Formula	Space group	System	Method	Remark	Result
one Ni atom on free-standing monolayer GaS with one S vacancy in the upper face	-	-	HSE06+rVV10 on r2SCAN+rVV10 geometries	not checked against measurements; a trap on the path costs more to leave; from below, a trap on the path costs more to leave	permeation barrier through the sheet from the upper side, relative to the adsorption site where the atom lands 1.66 eV; activation energy for passing through the sheet from below, starting from the landing site 0.47 eV
the reaction Ru(C2H5)Cp(CO)2* → RuCp(CO)2* + C2H5* on Ru(0001) precovered with 5.0 O per nm²	-	1.59 nm² cell	rev-vdW-DF2	this method missed its lab check on clean surfaces' barriers	Ea from the adsorbed reactant 0.70 eV; TS energy vs. gas-phase reactant -1.49 eV; ΔEa,app (covered − clean), with gas-phase reference states 0.89 eV
gas-phase reaction TaF4(OEt) → TaF3(OEt) + F	-	-	r2SCAN-D4//PBE0-D3(BJ)	-	BDE_298 589.0 kJ mol⁻¹
wurtzite AlN with Zn on 25% of the cation sites and V on 12.5% of the cation sites	-	stress-free, one quasi-random Al30Zn12V6N48 cell	hybrid DFT (HSE06)	the same calculation in r2SCAN+rVV10 missed its lab check	ε∞ (E ⊥ c) 5.26; ε∞ (E ∥ c) 5.69
gas-phase dissociative ionization e⁻ + InEt2Cl → InEt2⁺ + Cl + 2 e⁻	-	-	r2SCAN-D4//ωB97X-D3(BJ)	not checked against measurements	thermochemical onset at 0 K 10.04 eV
amorphous Al2O3 film on amorphous InGaZnO4	-	Ga atom (bonded to 4 O at 1.86 to 1.93 Å and 1 F at 1.91 Å; bonded to the added F; 0.8 Å into the amorphous InGaZnO4 from the interface) at an O vacancy with added F (charge +1; 2.3 Å into the amorphous InGaZnO4 from the interface) in a stack	HSE06 ΔSCF	atoms' shifts narrowly missed their lab check; one small model of the interface	Ga 2p chemical shift relative to the same atom in the absence of the defect 0.74 eV
amorphous InGaZnO_x (In/Ga/Zn molar ratio 1/3/6)	-	O atom (neighbours Ga at 1.90 Å (which has 3 O), Zn at 1.96 Å (3 O), Zn at 2.02 Å (4 O), In at 2.31 Å (6 O); 2.3 Å from the defect) at an O vacancy holding one H (charge 0; as H on metal; the missing O was bonded to 2 In, 1 Ga and 1 Zn; nearest metals In at 1.9 Å, Zn at 2.0 Å, Ga at 2.6 Å, In at 2.6 Å and Zn at 3.0 Å)	LAK on r2SCAN geometries	a learned potential made the glass; this form is never the stable one in HSE06	integrated s spin density within the atom's PAW sphere 0.006 electrons; p component of the local spin magnetization in the PAW sphere 0.059 electrons
Hf-site co-substituted SrHfO3 perovskite (1 Mg + 2 Nb, 8-f.u. cell)	-	lowest arrangement found, stress-free, space group P-1, pseudocubic axes a ≤ b ≤ c, single domain at 0 K and fixed strain	DFT-PBEsol	the same calculation in r2SCAN+rVV10 missed its lab check	minimum eigenvalue of the total (electronic + ionic) dielectric tensor 33.4; intermediate principal static relative permittivity 36.2; largest principal component of the total (electronic + ionic) static dielectric tensor 45.3
Si(100)-(2×1), with one H on each dimer atom	-	Cl atom (in Cl3In; bonded to In; one of 2 alike) of reacted InCl3 (inserted into a surface Si-Si bond), coverage 0.85 per nm²	PBEsol ΔSCF on r2SCAN+rVV10 geometries	not checked against measurements; other products may be lower	chemical shift ΔEb of the chlorine 2p3/2 binding energy relative to chlorine bonded to indium in InCl3 vapour -3.22 eV
(111)-oriented SrF2 surface	-	reaction Sr* + 2 F* + 2 Sn(acac)2(g) → Sr vacancy + Sr(acac)2(g) + 2 SnF(acac)(g) at a top Sr atom (originally bonded to 7 F), 1.29 nm² cell	rev-vdW-DF2//r2SCAN+rVV10	r2SCAN+rVV10 missed its lab check on which materials etch	ΔE_overall per atom removed 4.87 eV
hexagonal dipalladium silicide	P-62m	O interstitial (O(i)), another low site, O next to 2 Si, 1.75 Å from the nearest ideal Si site	DFT (r2SCAN)	not checked against measurements	relative energy (above r2SCAN's most stable site, which has O next to 2 Si, host Si displaced off the lattice sites; without zero-point energy) 0.12 eV
cubic metallic rhodium	Fm-3m	-	RPBE	not checked against measurements	Rh Frenkel defect formation energy per pair, non-interacting limit 7.24 eV